DFT results

With MACE-MPA-0 (machine-learned potential), we obtain for a (10$\bar{1}$0) slab of wurtzite zinc oxide (P6$_3$mc, hexagonal) (5.6 Å film) a surface energy γ of 0.81 J/m2.

With rev-vdW-DF2, we obtain for Bi on the Te site (site 3 of 3) in MoWSeTe$_3$ (P3m1, trigonal) (1 in 12) a unit-cell edge length a of 3.468 Å, a lattice parameter c of 13.92 Å, a mean dopant–neighbour distance over the 3 closest atoms of 2.877 Å and a relative change in volume per atom of 0.275 %.